First-principles data

r2SCAN+rVV10 gives NiAl(110) on top of NiSi2(110) a work of separation of 2.67 J/m², a work of adhesion (at most twice the metal's surface energy) of 2.67 J/m², a contact angle of 70 degrees and a spacing of 1.97 Å.

r2SCAN+rVV10 gives SnSb2Te4(0001) with a hexagonal Si3N4(10-10) overlayer a work of separation of 0.84 J/m², a shortest distance across of 2.03 Å and an interface dipole of 0.76 eV.

r2SCAN+rVV10 gives RuAl(110) on Mg-ended KMgF3(001) (cubic perovskite structure) (remark: this method failed a lab check: a work of adhesion's change between two substrates) a work of separation of 0.52 J/m², a work of adhesion (at most twice the metal's surface energy) of 0.52 J/m² and a contact angle of 144 degrees.

r2SCAN+rVV10 predicts that AlSb(110) with a MgS(100) overlayer has a work of separation of 0.25 J/m², a shortest distance across of 2.44 Å and an interface dipole of -0.65 eV.

r2SCAN+rVV10 gives Re(0001) on top of baddeleyite-structured ZrO2(−111) (remark: this method failed a lab check: a work of adhesion's change between two substrates) a work of separation of 1.66 J/m², a work of adhesion (at most twice the metal's surface energy) of 1.66 J/m² and a contact angle of 119 degrees.

r2SCAN+rVV10 predicts that Cu2ZnGeS4(001) with a cubic ZnS(100) overlayer has a work of separation of 1.45 J/m², a shortest distance across of 2.25 Å and an interface dipole of 0.74 eV.

r2SCAN+rVV10 gives K3OI(100) with a Co2Si(001) overlayer (remark: this method failed a lab check: work of separation) a work of separation of 1.74 J/m².

r2SCAN+rVV10 gives Sb(0001) on top of CoSi2(111) a work of separation of 0.92 J/m², a work of adhesion (at most twice the metal's surface energy) of 0.60 J/m², a contact angle of 0 degrees and a spacing of 2.21 Å.

r2SCAN+rVV10 gives I4/mmm Pt2Si(112) on Pm-3m FeCo(110) a work of separation of 3.99 J/m², a shortest distance across of 2.49 Å and a contact potential of 0.32 eV.

r2SCAN+rVV10 gives RuAl2(001) with a RbYS2(0001) overlayer a work of separation of 0.34 J/m², a shortest distance across of 3.58 Å and an interface dipole of -2.76 eV.

r2SCAN+rVV10 predicts that KAuO2(011) with a ZrSiO4(100) overlayer has a work of separation of 0.78 J/m², a shortest distance across of 2.43 Å and an interface dipole of 1.74 eV.

r2SCAN+rVV10 predicts that Si2N2O(110) with a rhombohedral LaAlO3(0001) overlayer has a work of separation of 2.15 J/m², a shortest distance across of 1.67 Å and an interface dipole of -2.73 eV.

r2SCAN+rVV10 gives C2/m Ga2O3(100) on P-4m2 AlInP2(100) [zincblende (110)] a work of separation of 0.76 J/m², a shortest distance across of 1.84 Å and an interface dipole of -0.61 eV.

r2SCAN+rVV10 predicts that InP(110) with an Ag3Sn(100) overlayer (remark: this method failed a lab check: work of separation) has a work of separation of 1.00 J/m².

r2SCAN+rVV10 gives Bi2Se3(0001) with a rhombohedral BaTiO3(11-20) overlayer a work of separation of 0.30 J/m², a shortest distance across of 2.90 Å and an interface dipole of -0.10 eV.

r2SCAN+rVV10 predicts that Au(111) on Li3PO4(110) (lithiophosphate structure) (remark: this method failed a lab check: a work of adhesion's change between two substrates) has a work of separation of 0.43 J/m², a work of adhesion (at most twice the metal's surface energy) of 0.43 J/m² and a contact angle of 130 degrees.